DFT results

Within PBEsol, a neutral vacancy on the Mo sublattice (V<sub>Mo</sub>) (site 1 of 3) in Al<sub>2</sub>C<sub>4</sub>Mo<sub>3</sub>Nb<sub>3</sub> (P3m1) (vs. pure elements, 48 atoms/cell) is found to have a formation energy of 1.26 eV. Within HSE03, Y incorporated on the Ba sublattice (Y<sub>Ba</sub>) (4-fold site) in Ba<sub>5</sub>Mg<sub>4</sub>Sr (P4/mmm) (substitution level 1/20) is found to have a density of states within about 0.4 eV of the Fermi level of 0.946 states/eV per atom.